Computed values

| Crystal | Theory | Remark | Harmonic Gibbs free energy of adsorption at 10 Pa and 200 °C [eV] | Harmonic Gibbs free energy of adsorption at 10 Pa and 300 °C [eV] | Harmonic Gibbs free energy of adsorption at 10 Pa and 400 °C [eV] |
|---|---|---|---|---|---|
| cyclo[C(CHCH2)CHCHCHCHCH]* on Mo(321) | optB88-vdW//rev-vdW-DF2 | the same calculation in rev-vdW-DF2 missed its lab check on binding energies | -2.21 | -1.89 | -1.58 |
| AlCl3* on Ru(0001) | r2SCAN+rVV10//rev-vdW-DF2 | the same calculation in rev-vdW-DF2 missed its lab check on binding energies; some starts fell apart, so it may be short-lived | -1.44 | -1.19 | -0.95 |